Computed values

With r2SCAN meta-GGA, we obtain for Ga<sub>2</sub>Al<sub>4</sub>Sb<sub>3</sub>As<sub>3</sub> (P3m1, #156) a bulk modulus of 63 GPa.
Calculations on Cu<sub>4</sub>P<sub>3</sub>S<sub>4</sub> (P-1, #2) with PET-OMAD-S (machine-learned potential) yield a bulk modulus of 52 GPa.
With DFT (PBEsol), we obtain for the Nb-Li compound NbLi<sub>7</sub> (Fm-3m, #225) (remark: doubtful: the cell is unstable against strain in DFT) a bulk modulus of 23 GPa.
Calculations on ordered Sn<sub>0.2</sub>Ge<sub>0.4</sub>Si<sub>0.4</sub> (Imm2, #44) with SevenNet-0 (machine-learned potential) yield a bulk modulus of 60 GPa.
Calculations on the Co-Pt-Pd-Ni compound Co<sub>3</sub>Pt<sub>2</sub>Pd<sub>2</sub>Ni (P-4m2, #115) with MACE-MPA-0 (machine-learned potential) yield a bulk modulus of 207 GPa.
Calculations on Ba<sub>4</sub>AsTe<sub>3</sub> (Pm-3m, #221) with WC yield a bulk modulus of 33 GPa.
With HSE06 hybrid DFT, we obtain for Sc<sub>4</sub>AlSiNO<sub>8</sub> (P2<sub>1</sub>/c, #14) a bulk modulus of 164 GPa.
With r2SCAN meta-GGA, we obtain for La<sub>2</sub>Ga<sub>2</sub>In<sub>2</sub>O (lanthanum gallium indium oxide) (I4/mmm, #139) a bulk modulus of 45 GPa.
Calculations on the Fe-Ni-Pt compound Fe<sub>2</sub>NiPt (P4/mmm, #123) with r2SCAN meta-GGA yield a bulk modulus of 198 GPa.
Calculations on Cs<sub>2</sub>SiH<sub>6</sub> (Fm-3m, #225) with PET-OMAD-S (machine-learned potential) yield a bulk modulus of 16 GPa.
With r2SCAN meta-GGA, we obtain for Hf4Pt3Ag (Pm) a bulk modulus of 172 GPa.
Calculations on CaCoAuSi<sub>2</sub> (calcium cobalt gold silicide) (I-4m2, #119) with SevenNet-0 (machine-learned potential) yield a bulk modulus of 97 GPa.
Calculations on CsSr<sub>2</sub>BiO<sub>5</sub> (cesium strontium bismuth oxide) (Immm, #71) with SevenNet-l3i5 (machine-learned potential) yield a bulk modulus of 74 GPa.
Calculations on B2PSb (I-42d) with HSE06 hybrid DFT yield a bulk modulus of 140 GPa.
Calculations on Ba2BiNbO6 (C2/m) with DFT (PBEsol) yield a bulk modulus of 133 GPa.
With r2SCAN meta-GGA, we obtain for ordered Mg<sub>0.5</sub>Cd<sub>0.5</sub>S<sub>0.75</sub>Se<sub>0.25</sub> (Cmm2, #35) a bulk modulus of 58 GPa.